DFT results

Formula, Method, Remark, ΔH_diss(298 K) of the bond [kJ/mol], Reaction free energy at 298 K and 1 bar [kJ/mol], Reaction free energy at 500 K and 1 bar [kJ/mol], Reaction free energy at 700 K and 1 bar [kJ/mol]
gas-phase reaction YCl3(NMe3) → YCl3 + NMe3, ωB97M-V//PBE0-D3(BJ), not checked against measurements, 166.7, 118, 84, 50